Calculated properties

Calculations on a film of ZrCu5 on ZnO(0001) with r2SCAN with HSE06 band edges (remark: this method failed its lab check) yield an n-type SBH of -0.93 eV and a p-type SBH of 3.43 eV.
With r2SCAN+rVV10, we obtain for cubic MgAu(110) grown on tetragonal AlInP2(112) [zincblende (110)] a shortest nearest-neighbour distance across the interface of 2.50 Å and an interface dipole potential step ΔV of -0.46 eV.
Calculations on a film of VNi2 on AlGaN2(10-10) with r²SCAN yield an interfacial energy γ of 2.11 J m-2.
Calculations on a CuPd(110)/TaN(10−10) (tungsten carbide structure) stack with r2SCAN+rVV10 yield a work of separation of 2.31 J m-2, an effective work of adhesion min(W_sep, 2γ_metal) of 2.31 J m-2, a contact angle of 79 deg and an interfacial distance of 1.95 Å.
With r²SCAN, we obtain for interfacial aluminum impurity on silicon lattice sites, Ti5Si3(0001) on Si(111) (1.95×10¹⁴ atoms/cm²) (remark: another sort of site lies lower; an idealized interface; this method failed its lab check) an n-type SBH modulation by the interfacial dopant, relative to the undoped contact of 0.09 eV.
With r²SCAN, we obtain for amorphous SiO2/largely crystalline HfO2 with an oxide layer of 50% Mg and 50% Sr, at 10.9×10¹⁴ cations/cm² (remark: a learned potential made the glass; this method failed its lab check) a gate threshold voltage shift of -1.234 V, a thickness increment Δt of 3.021 Å and an energy per cation relative to the crystalline oxide of -0.478 eV.
With r2SCAN+rVV10, we obtain for tetragonal ZrS(001) grown on orthorhombic InPO4(011) (remark: this method failed a lab check: work of separation) a work of separation of 1.59 J m-2.
With r2SCAN with dielectric-dependent hybrid r2SCAN band edges, we obtain for amorphous Ge3N4 on Ge(001) (remark: doubtful; this method missed its lab check) a valence band offset (barrier for holes) of 2.05 eV.
Calculations on a Cr(110)/Al2O3(100) (β-gallia structure) stack with r2SCAN+rVV10 yield an interfacial distance of 2.45 Å.
Calculations on the interface of PbTiO3 with LaScO3, pseudomorphic on PrScO3(001) with a dielectric-dependent hybrid with spin–orbit coupling (remark: this method failed a lab check: barrier for electrons) yield a conduction band offset ΔEc (positive if lower in PbTiO3) of 2.700 eV.
Calculations on orthorhombic GeSe(001) grown on rhombohedral Sb2Te3(0001) with r2SCAN+rVV10 yield a work of separation of 0.26 J m-2, a shortest nearest-neighbour distance across the interface of 3.22 Å and an interface dipole potential step ΔV of 0.07 eV.
Calculations on trigonal Rb2PtC2(10-10) grown on monoclinic HfSe3(001) with r2SCAN+rVV10 yield a work of separation of 0.34 J m-2, a shortest nearest-neighbour distance across the interface of 3.38 Å and an interface dipole potential step ΔV of -2.22 eV.